Computed values

We ran r²SCAN on In2Ga2PSb3 [Cm] (remark: doubtful: the gap is so narrow that the bands may be inverted) and found that its mean electron effective mass is 0.03 electron masses.
We ran TASK on Li5HF4 [R-3m] and found that its mean electron effective mass is 0.67 electron masses.
We ran DFT-LDA on MgSbO2F [P21/m] and found that its mean electron effective mass is 1.10 electron masses.
We ran rVV10 on Ba2TlVO6 [I4/m] and found that its mean electron effective mass is 0.32 electron masses.
When ordered PbS0.2Se0.8 [C2/m] is calculated with HSE (remark: doubtful), the mean electron effective mass is 0.15 electron masses.
When BeCd2ZnTe4 [R3m] is calculated with BEEF-vdW, the mean electron effective mass is 0.09 electron masses.
We ran HSE on Sr2OsO6 [P-3] (remark: doubtful) and found that its mean electron effective mass is 0.96 electron masses.
When ordered Cd0.8Mg0.2Te [R3m] is calculated with TASK, the mean electron effective mass is 0.15 electron masses.
We ran mBJ on ordered MgS0.4Se0.6 [Imm2] and found that its mean electron effective mass is 0.30 electron masses.
We ran r²SCAN on K2H2S [C2/c] and found that its mean electron effective mass is 0.76 electron masses.
We ran GGA-PBEsol on Cs2Au2Zn2Te3Se [Cm] (remark: doubtful) and found that its mean electron effective mass is 0.26 electron masses.
We ran mBJ on Al2NP [Pmc21] and found that its mean electron effective mass is 0.30 electron masses.
We ran r2SCAN+D3(BJ) on TiP2O6F2 [P-3m1] (remark: doubtful) and found that its mean electron effective mass is 1.48 electron masses.
When ordered Sc0.5In0.5N [R-3m] is calculated with mTASK, the mean electron effective mass is 0.73 electron masses.
When Ca4MgTe5 [Immm] is calculated with DFT-LDA (remark: doubtful), the mean electron effective mass is 0.33 electron masses.
We ran PBEsol+D3(BJ) on ZnCdHgAsI3 [Pm] and found that its mean electron effective mass is 0.14 electron masses.